Within DFT-HSE06, N on O's site in amorphous Ga-Zn oxide (Ga:Zn = 1:1) (at an O site originally bonded to Ga at 1.85 Å, Ga at 1.89 Å, Zn at 2.12 Å, Zn at 2.25 Å) (remark: a learned potential made the glass; not checked against measurements, and a related check on crystals missed; one site in one model) is found to have a transition level above valence band (+1/-1) of 1.26 eV. Within DFT-HSE06, single Pt adatom on a freestanding 1T-ZrS2 monolayer (remark: at one charge the adatom has sunk in, nearly as a split interstitial; one charge is never the lowest in HSE06 (negative U); such values missed their lab check) is found to have a transition level above valence band (+2/+1) of 0.50 eV, a transition level below conduction band (+2/+1) of 1.56 eV and a transition level relative to the vacuum level (+2/+1) of -6.61 eV. Vanadium at a substitutional site in cubic diamond (carbon) (net spin 0 μB at charge +1 and 1 μB at charge 0) was studied in HISS (remark: this method missed its lab check), where its transition level above valence band (+1/0) equals 1.43 eV and its transition level below conduction band (+1/0) equals 4.59 eV. Sr on Sn's site in Zn2SnO4 in P4122 was studied in DD-RSH-CAM (remark: the host's gap may be too wide), where its transition level above valence band (0/-1) equals 2.45 eV and its transition level below conduction band (0/-1) equals 2.32 eV. Within DFT-HSE06, La on Zr's site next to Nb on Zr's site in monoclinic ZrO2 in P21/c (in its lowest form at each charge) (remark: the pair may not be bound; not checked against measurements) is found to have a transition level above valence band (-1/-2) of 4.67 eV, a pressure coefficient of the transition level's height above the valence band (-1/-2) of 23 meV/GPa and a pressure coefficient of the transition level's depth below the conduction band (-1/-2) of -27 meV/GPa. The Al(Si)–C(i) complex in silicon-I (net spin 1 μB at charge 0 and 0 μB at charge -1, in a metastable form at charge -1) was studied in DD-r2SCAN, where its transition level above valence band (0/-1) equals 0.91 eV and its transition level below conduction band (0/-1) equals 0.24 eV. Within r2SCAN with HSE06 band edges + a polaron self-interaction correction, K on Ga's site in alpha-Ga2O3 in R-3c (remark: the host's gap may be too narrow; the carriers probably lie mostly on the host's atoms) is found to have a transition level above valence band (-1/-2) of 2.48 eV and a transition level below conduction band (-1/-2) of 2.16 eV. Within DD-RSH-CAM, As(i) in BiSbTe3 in P2/m, #10 (an ordered alloy) (remark: an unsure finite-size correction; a lower state may be missing; spin-orbit coupling matters here, and is left out; a charge may not be stable; this method missed its lab check) is found to have a transition level above valence band (+3/-1) of 0.22 eV and a transition level below conduction band (+3/-1) of 0.25 eV.